Computed values

AlInGaBSb4 [No. 6]
functional: PET-MAD-S 1.6 (machine-learned potential)
shear modulus (Hill average): 32.27 GPa
Young's modulus (Hill average): 81.06 GPa
highest zone-centre vibration of the computed cell: 501.1 cm⁻¹
Poisson's ratio (Hill average): 0.256
Vickers hardness (empirical estimate): 4.873 GPa
longitudinal speed of sound in a polycrystal: 4.271 km/s

Li4BaAs2 [No. 166]
functional: SevenNet-0+D3(BJ) (machine-learned potential)
shear modulus (Hill average): 24.04 GPa
Young's modulus (Hill average): 59.80 GPa
elastic constant C11: 88.69 GPa
elastic constant C12: 28.19 GPa
elastic constant C13: 15.36 GPa
elastic constant C33: 62.79 GPa

NbMo4Pt2Rh [P-4m2]
functional: MACE-MPA-0 (machine-learned potential)
shear modulus (Hill average): 60.00 GPa
Young's modulus (Hill average): 165.7 GPa
elastic constant C11: 381.4 GPa
elastic constant C12: 160.9 GPa
elastic constant C13: 153.4 GPa
elastic constant C33: 381.9 GPa

Li2RaGeSe4 [No. 121]
functional: PET-MAD-S 1.6 (machine-learned potential)
shear modulus (Hill average): 15.47 GPa
Young's modulus (Hill average): 41.11 GPa
elastic constant C11: 57.62 GPa
elastic constant C12: 30.11 GPa
elastic constant C13: 32.52 GPa
elastic constant C33: 53.55 GPa

KBeN [No. 64]
functional: PET-OMat-S (machine-learned potential)
remark: doubtful: it relaxed to a cell whose proportions differ from the given one's by over 8%
shear modulus (Hill average): 34.34 GPa
Young's modulus (Hill average): 79.58 GPa
Poisson's ratio (Hill average): 0.159
longitudinal speed of sound in a polycrystal: 6.139 km/s
transverse speed of sound in a polycrystal: 3.909 km/s
elastic Debye temperature: 515.4 K

CaScTeSe [No. 160]
functional: PET-OMat-S (machine-learned potential)
shear modulus (Hill average): 31.78 GPa
Young's modulus (Hill average): 79.56 GPa
elastic constant C11: 92.32 GPa
elastic constant C12: 26.85 GPa
elastic constant C13: 39.34 GPa
elastic constant C33: 85.39 GPa

MgHgZn2Se4 [No. 156]
functional: PET-OMat-S (machine-learned potential)
shear modulus (Hill average): 19.04 GPa
Young's modulus (Hill average): 50.44 GPa
elastic constant C11: 72.27 GPa
elastic constant C12: 35.58 GPa
elastic constant C13: 31.49 GPa
elastic constant C33: 91.21 GPa

LiNa2CuO2 [I4/mmm]
functional: AM05
shear modulus (Hill average): 29.68 GPa
Young's modulus (Hill average): 74.56 GPa
elastic constant C11: 82.48 GPa
elastic constant C12: 21.43 GPa
elastic constant C13: 13.77 GPa

Tl2SBr6 [Fm-3m]
functional: PBEsol
shear modulus (Hill average): 9.62 GPa
Young's modulus (Hill average): 25.07 GPa
elastic constant C11: 29.83 GPa
elastic constant C12: 16.92 GPa
elastic constant C44: 12.57 GPa
highest zone-centre vibration of the computed cell: 303.2 cm⁻¹

CsHBrI [No. 6]
functional: LDA
shear modulus (Hill average): 5.82 GPa
Young's modulus (Hill average): 14.91 GPa
Poisson's ratio (Hill average): 0.282
longitudinal speed of sound in a polycrystal: 2.243 km/s
transverse speed of sound in a polycrystal: 1.236 km/s

RbKZn2Bi2 [P-3m1]
functional: PBEsol
shear modulus (Hill average): 14.97 GPa
Young's modulus (Hill average): 37.04 GPa
elastic constant C11: 67.63 GPa
elastic constant C12: 26.38 GPa
elastic constant C13: 6.81 GPa
elastic constant C33: 26.73 GPa

CaAgP [No. 194]
functional: r²SCAN
shear modulus (Hill average): 38.04 GPa
Young's modulus (Hill average): 96.17 GPa
Poisson's ratio (Hill average): 0.264
longitudinal speed of sound in a polycrystal: 5.002 km/s
transverse speed of sound in a polycrystal: 2.832 km/s

Li2BaSiS4 [No. 121]
functional: PET-MAD-S 1.6 (machine-learned potential)
shear modulus (Hill average): 24.30 GPa
Young's modulus (Hill average): 61.71 GPa
elastic constant C11: 80.84 GPa
elastic constant C12: 32.45 GPa
elastic constant C13: 29.84 GPa
elastic constant C33: 61.03 GPa

Zr2Zn2Al3In [No. 69]
functional: PET-OMat-S (machine-learned potential)
shear modulus (Hill average): 66.58 GPa
Young's modulus (Hill average): 161.6 GPa
highest zone-centre vibration of the computed cell: 324.4 cm⁻¹
energy of mixing from ZrZnAl2 and ZrZnIn2 in the P4/mmm structure: 26.96 meV/atom
Poisson's ratio (Hill average): 0.214
longitudinal speed of sound in a polycrystal: 5.559 km/s

La2YScO6 [R3]
functional: SevenNet-0 (machine-learned potential)
shear modulus (Hill average): 45.70 GPa
Young's modulus (Hill average): 122.2 GPa
highest zone-centre vibration of the computed cell: 549.8 cm⁻¹
Poisson's ratio (Hill average): 0.338
longitudinal speed of sound in a polycrystal: 5.858 km/s
transverse speed of sound in a polycrystal: 2.901 km/s

ScRhNiCu [F-43m]
functional: PET-OMat-S (machine-learned potential)
shear modulus (Hill average): 35.50 GPa
Young's modulus (Hill average): 98.12 GPa
elastic constant C11: 154.3 GPa
elastic constant C12: 130.9 GPa
elastic constant C44: 71.28 GPa
Poisson's ratio (Hill average): 0.382

chalcopyrite-type CuPN2
functional: PET-OMAD-S (machine-learned potential)
shear modulus (Hill average): 96.97 GPa
Young's modulus (Hill average): 253.3 GPa
elastic constant C11: 299.8 GPa
elastic constant C12: 165.4 GPa
elastic constant C13: 174.7 GPa
elastic constant C33: 337.5 GPa

PbCd3Se2Te2 [Cm]
functional: PET-OMAD-S (machine-learned potential)
shear modulus (Hill average): 10.22 GPa
Young's modulus (Hill average): 27.60 GPa
Poisson's ratio (Hill average): 0.349
longitudinal speed of sound in a polycrystal: 2.667 km/s
transverse speed of sound in a polycrystal: 1.283 km/s
elastic Debye temperature: 135.3 K

Ti2IrPtGe2 [No. 115]
functional: PET-OMAD-S (machine-learned potential)
shear modulus (Hill average): 37.37 GPa
Young's modulus (Hill average): 103.6 GPa
highest zone-centre vibration of the computed cell: 273.1 cm⁻¹
energy of mixing from TiPtGe and TiIrGe in the F-43m structure: -17.52 meV/atom
Poisson's ratio (Hill average): 0.386
longitudinal speed of sound in a polycrystal: 4.462 km/s

In4P2AsSb [P3m1]
functional: PET-OMat-S (machine-learned potential)
shear modulus (Hill average): 22.34 GPa
Young's modulus (Hill average): 57.86 GPa
elastic constant C11: 76.36 GPa
elastic constant C12: 32.61 GPa
elastic constant C13: 28.50 GPa
elastic constant C33: 92.38 GPa

Zn2HgSe2Te [No. 8]
functional: SOGGA
shear modulus (Hill average): 18.63 GPa
Young's modulus (Hill average): 50.16 GPa
Poisson's ratio (Hill average): 0.346
longitudinal speed of sound in a polycrystal: 3.468 km/s
transverse speed of sound in a polycrystal: 1.681 km/s
elastic Debye temperature: 190.1 K

ScAlO3 [No. 221]
functional: SevenNet-l3i5 (machine-learned potential)
shear modulus (Hill average): 111.6 GPa
Young's modulus (Hill average): 286.2 GPa
elastic constant C11: 353.2 GPa
elastic constant C12: 151.3 GPa
elastic constant C44: 119.4 GPa
Poisson's ratio (Hill average): 0.282
experimental value: ScAlO3 (perovskite, Pnma): shear modulus 140 GPa (isotropic aggregate value)

CaLaIrNi [Amm2]
functional: PET-OMat-S (machine-learned potential)
shear modulus (Hill average): 25.95 GPa
Young's modulus (Hill average): 66.90 GPa
Poisson's ratio (Hill average): 0.289
longitudinal speed of sound in a polycrystal: 3.373 km/s
transverse speed of sound in a polycrystal: 1.838 km/s
elastic Debye temperature: 213.9 K

Na4Au2PBi [No. 38]
functional: PBEsol
shear modulus (Hill average): 14.50 GPa
Young's modulus (Hill average): 37.43 GPa
Poisson's ratio (Hill average): 0.291
longitudinal speed of sound in a polycrystal: 2.792 km/s
transverse speed of sound in a polycrystal: 1.516 km/s